DFT results

Within vdW-DF3-opt2, an isolated sheet of Hf2PtSe3Te3 is found to have an electron affinity χ of 4.71 eV.
Within HISS, a neutral Sn monovacancy in rhombohedral Ag3CuCo2Sn2 (R-3m) (calculated in a cell of 32 atoms) is found to have an electronic DOS in a window of about ±0.4 eV centered on the Fermi energy of 0.216 states/eV per atom, a DOS spin polarization near EF of -4.65 % and a largest local spin magnetic moment μ_spin of 1.976 Bohr magnetons.